DFT results

formula & symmetry & system & functional & remark & result \\
\hline
beta-silicon nitride & - & Mg_Si-B_Si, ground-state structure at each charge state q & DD-r2SCAN & the supercell may bias an open shell's anisotropy; not checked against measurements & slope of the formation energy with tensile biaxial strain in the (001) plane (charge -2, Fermi level at the valence band top) -78 meV/%; slope of the formation energy with tensile strain under uniaxial stress along [100] (charge -2, Fermi level at the valence band top, minimum over orientations) -72 meV/%; slope of the formation energy with tensile strain under uniaxial stress along [100] (charge -2, Fermi level at the valence band top, maximum over orientations) 26 meV/% \\
cubic Y2O3 & Ia-3 & F on O's site next to Zr on Y's site, in its lowest form at each charge & DD-r2SCAN & the supercell may bias an open shell's anisotropy; not checked against measurements & slope of the formation energy with tensile biaxial strain in the (001) plane (charge -1, Fermi level at the valence band top, minimum over orientations) -58 meV/%; slope of the formation energy with tensile biaxial strain in the (001) plane (charge -1, Fermi level at the valence band top, maximum over orientations) -18 meV/%; slope of the formation energy with tensile strain under uniaxial stress along [110] (charge -1, Fermi level at the valence band top, minimum over orientations) -46 meV/%; slope of the formation energy with tensile strain under uniaxial stress along [110] (charge -1, Fermi level at the valence band top, maximum over orientations) 22 meV/% \\
monoclinic HfO2 & P21/c & S on O's site next to Ti on Hf's site, in its lowest form at each charge & DD-r2SCAN & the supercell may bias an open shell's anisotropy; not checked against measurements & slope of the formation energy with tensile biaxial strain in the (001) plane (charge -2, Fermi level at the valence band top) -338 meV/%; slope of the formation energy with tensile strain under uniaxial stress along [100] (charge -2, Fermi level at the valence band top) -104 meV/% \\
zircon-type hafnium silicate & - & substitutional vanadium impurity at the Hf site, ground-state structure at each charge state q & DD-r2SCAN & the supercell may bias an open shell's anisotropy; not checked against measurements & slope of the formation energy with tensile biaxial strain in the (001) plane (charge -2, Fermi level at the valence band top) -48 meV/%; slope of the formation energy with tensile strain under uniaxial stress along [100] (charge -2, Fermi level at the valence band top, minimum over orientations) -31 meV/%; slope of the formation energy with tensile strain under uniaxial stress along [100] (charge -2, Fermi level at the valence band top, maximum over orientations) -15 meV/% \\
alpha-Al2O3 & R-3c & Ge on Al's site next to Mg on Al's site, in its lowest form at each charge & DD-r2SCAN & the supercell may bias an open shell's anisotropy; not checked against measurements & slope of the formation energy with tensile biaxial strain in the (001) plane (charge +1, Fermi level at the valence band top) -93 meV/%; slope of the formation energy with tensile strain under uniaxial stress along [100] (charge +1, Fermi level at the valence band top, minimum over orientations) -58 meV/%; slope of the formation energy with tensile strain under uniaxial stress along [100] (charge +1, Fermi level at the valence band top, maximum over orientations) 2 meV/% \\
alpha-quartz SiO2 & P3221 & C on O's site next to interstitial Li, in its lowest form at each charge & DFT-r2SCAN & the supercell may bias an open shell's anisotropy; not checked against measurements & slope of the formation energy with tensile biaxial strain in the (001) plane (charge 0) -53 meV/%; slope of the formation energy with tensile strain under uniaxial stress along [100] (charge 0, minimum over orientations) -50 meV/%; slope of the formation energy with tensile strain under uniaxial stress along [100] (charge 0, maximum over orientations) -5 meV/% \\
baddeleyite (zirconia) & - & V_O-Ta_Zr, ground-state structure at each charge state q & DD-r2SCAN & the supercell may bias an open shell's anisotropy; not checked against measurements & slope of the formation energy with tensile biaxial strain in the (001) plane (charge 0) 50 meV/%; slope of the formation energy with tensile strain under uniaxial stress along [100] (charge 0) 21 meV/% \\
rutile SnO2 & P42/mnm & Al on Sn's site next to Al on Sn's site, in its lowest form at each charge & HSEsol & the supercell may bias an open shell's anisotropy; not checked against measurements & slope of the formation energy with tensile biaxial strain in the (001) plane (charge -1, Fermi level at the valence band top) 155 meV/%; slope of the formation energy with tensile strain under uniaxial stress along [100] (charge -1, Fermi level at the valence band top) 31 meV/% \\
beta-gallium oxide & - & Hf_Ga-Fe_Ga, ground-state structure at each charge state q & DD-r2SCAN & the supercell may bias an open shell's anisotropy; not checked against measurements & slope of the formation energy with tensile biaxial strain in the (001) plane (charge 0) -200 meV/%; slope of the formation energy with tensile strain under uniaxial stress along [100] (charge 0) -45 meV/% \\
cubic magnesium oxide (MgO) & No. 225 & Rh_Mg, ground-state structure at each charge state q & DFT-r2SCAN & the supercell may bias an open shell's anisotropy; not checked against measurements & slope of the formation energy with tensile biaxial strain in the (001) plane (charge -1, Fermi level at the valence band top) -130 meV/%; slope of the formation energy with tensile strain under uniaxial stress along [110] (charge -1, Fermi level at the valence band top) -62 meV/% \\